1. amorphous In-Ga-Zn oxide (In:Ga:Zn = 1:3:2), Ga atom (neighbours O at 1.85, 1.85, 1.87 and 2.00 Å; nearest metal Ga at 2.91 Å), defect-free, quenched sample 2: r²SCAN ΔSCF (remark: not checked against measurements; a learned potential made the glass) Ga 2p core-level binding energy shift relative to the Ga average in the defect-free film -0.14 eV